First-principles data

At the optB88-vdW level, intermetallic Nb4VTl (space group Amm2) (remark: doubtful: it includes the strain energy of another functional's geometry) shows a mixing energy relative to V5Tl and Nb5Tl in the Cmmm structure of 39.19 meV per atom.